formula & space group & system & functional & remark & result \\
\hline
hexagonal Y$_5$Ga$_3$ & P6$_3$/mcm, #193 & - & r2SCAN & - & magnetic moment per atom 0.11 μ_B/atom \\
Ca3Cu4Zn4 & Immm & spin-orbit: if heavy & anisotropic Eliashberg theory in r2SCAN & - & anisotropic Eliashberg T$_c$ (r2SCAN, with any spin-orbit correction) 0.0 K \\
trigonal Mg$_4$CdTe$_5$ & P3m1, #156 & - & strained cells' stresses (r2SCAN+rVV10) & - & P-wave modulus (AMSET input) 56 GPa \\
cubic Mg$_3$MnTe$_4$ & P$\bar{4}$3m, #215 & - & r2SCAN & - & modulus of rigidity 13 GPa; elastic modulus 36 GPa \\
tetragonal Ca$_3$Ti$_2$O$_7$ & I4/mmm, #139 & - & r2SCAN & - & magnetic moment per atom 0.00 μ_B/atom \\
orthorhombic La$_3$Au$_2$N & Cmcm, #63 & - & r2SCAN+rVV10 & - & bandwidth of hyperbolic dispersion 0.00 eV; C* 25; lightness L* 72; CIELAB red–green component 1; CIELAB b* 25; lowest principal plasma energy 1.49 eV \\
SrLaMnSbO6 & Pc & - & r2SCAN & - & K$_0$ 144 GPa \\
orthorhombic WFeB (001) & Pnma, #62 & - & r2SCAN & - & WF 4.28 eV \\
ilmenite cobalt titanium trioxide (20$\bar{2}$5) & - & - & r2SCAN & - & surface formation energy 1.12 J/m² \\
monoclinic InGe$_3$C$_3$N (010) & Pm, #6 & - & r2SCAN & - & VBM depth below vacuum 4.83 eV \\
2H-TaS2 & P63/mmc & wavelength: 800, thickness: 10 & r2SCAN & - & CIELAB red–green component 3; CIELAB b* -8; C* 9; total solar absorptance of a smooth, flat surface 70 %; visible light transmission (VLT) at 10 nm film thickness 73 %; bandwidth of hyperbolic dispersion 0.65 eV \\
orthorhombic Sr$_3$Pd$_3$Sn (021) & Cmcm, #63 & - & r2SCAN+rVV10 & - & surface formation energy 0.79 J/m² \\
rhombohedral Dy$_2$Fe$_{14}$Al$_3$ & R$\bar{3}$m, #166 & - & r2SCAN & 4f moments left out & magnetic moment per atom 1.79 μ_B/atom \\
Co4Pd3 & I4/mmm & - & r2SCAN & - & calculated density 10.38 g/cm³; E$_{compound}$ − E$_{competing}$ phases 47 meV per atom; cohesive energy of the solid 4.41 eV/atom; density of states at the Fermi energy 0.76 per eV per atom \\
orthorhombic SrCoGa$_4$ (012) & Pmma, #51 & without spin polarization & r2SCAN & - & WF 3.79 eV \\
tetragonal CuAlGeSe$_4$ & I$\bar{4}$, #82 & - & r2SCAN+rVV10 & - & atomic volume 22.9 Å^3/atom \\